DFT results

DFT (r2SCAN) predicts that Sc3InCr2O12 in Amm2 has an onset of strong absorption (10 per μm) of 2.708 eV, a reflectance at 589 nm of 21.41 %, a refractive index at 589 nm of 2.723, an extinction coefficient at 589 nm of 0.000, a refractive index at 193 nm of 2.041 and an extinction coefficient at 193 nm of 1.031.